Calculated properties

| Crystal | Symmetry | Theory | Calculated bandgap [eV] |
|---|---|---|---|
| Hf3N (hafnium nitride) | P6322 | DFT-PBEsol | 0.00 |